- BaLu2O4 in Pnma, No. 62: PBE0, of the electrons alone, at long wavelengths Δn 0.027, refr. index 1.962
- wurtz-stannite Li2CdGeO4: r2SCANh, of the electrons alone, at long wavelengths Δn 0.069, refr. index 1.777